Simulation summary

[DFT-PBEsol] hexagonal SrPdO₃ (P6₃mc): electron band mass = 1.80 mₑ
[PBEsol+D3(BJ)] orthorhombic AlGaPSb (Pmc2₁): heat of formation = -0.19 eV atom⁻¹
[DFT-PBEsol] InAl3P4 (Pmm2), on the lattice of InAl3As4: softest optical mode frequency at q = 0 (negative if unstable) = 85.11 cm^-1
[DFT (r2SCAN)] Ru2NiPdP2 (P-4m2): volume per atom = 13.6 Å3/atom
[DFT-PBEsol] orthorhombic LaSeCl (Pnma): softest optical mode frequency at q = 0 (negative if unstable) = 64.44 cm^-1, κl,avg (300 K) = 2.494 W m⁻¹ K⁻¹, mean phonon thermal conductivity κph at 300 K, excluding phonon-isotope scattering = 2.517 W m⁻¹ K⁻¹
[r2SCAN+D3(BJ)] tetragonal MgIn₂S₄ (I-4): ε∞ (isotropic average) = 4.848, orientationally averaged refractive index in the long-wavelength limit = 2.202, birefringence (ne − no) = 0.051
[hybrid DFT (HSE06)] cubic La₃YO (Pm-3m), at a pressure of 0.5 GPa: D(E) averaged from about 0.2 eV below to about 0.2 eV above EF = 0.725 states/eV per atom
[DFT-PBEsol] orthorhombic Nb₂Mo₄IrPt (Pmmm): D(E) averaged from about 0.2 eV below to about 0.2 eV above EF = 1.146 states/eV per atom, modulus of rigidity (Hill average) = 98.64 GPa, aggregate Young's modulus Y (VRH) = 264.0 GPa, isotropic Poisson ratio (VRH) = 0.338, longitudinal wave velocity of the polycrystalline aggregate = 5.643 km s⁻¹, shear sound speed (polycrystalline) = 2.789 km s⁻¹
[optB86b-vdW] tetragonal Co₂AlRu₃Cu₂ (I4mm) (remark: doubtful: it includes the strain energy of another functional's geometry): heat of formation = 0.06 eV atom⁻¹
[MACE-MPA-0 (machine-learned potential)] tetragonal Bi₂O₂Te (I4/mmm), under biaxial strain of +1.6% in the (110) plane, other dimensions fixed (remark: without LO-TO splitting): ω_max(Γ) = 395 cm^-1
[MACE-MPA-0 (machine-learned potential)] rhombohedral Ti₃Mg₂ (R-3m), ε_biax = -2.4% in the (0001) plane: energy difference ΔE with respect to the unstrained lattice = 9.834 meV atom⁻¹, mean biaxial stress (tension positive) = -3.687 GPa
[SOGGA] tetragonal Ca₆MgCd₃Al₂ (I4mm): D(E) averaged from about 0.4 eV below to about 0.4 eV above EF = 0.603 states/eV per atom
[DFT (LDA)] cubic RhAl₃ (Pm-3m): D(E) averaged from about 0.2 eV below to about 0.2 eV above EF = 0.297 states/eV per atom, average Fermi velocity = 6.497 10⁵ m/s
[DFT-PBEsol] tetragonal AlPN₂ (P-4m2): density = 3.381 g/cm³, mean nearest-neighbour distance = 1.896 Å, cell parameter a = 3.330 Å, cell length c = 3.808 Å, average nearest-neighbor distance at the 4-coordinate P site = 1.872 Å
[PET-MAD-S 1.6 (machine-learned potential)] ZnTe (P6422), +2.25% uniaxial strain along [0001], other dimensions held: softest optical mode frequency at q = 0 (negative if unstable) = 52.83 cm^-1
[DFT-PBEsol] tetragonal BaPdSiGe₂ (I4mm): room-temperature resistivity = 17.9 uOhm cm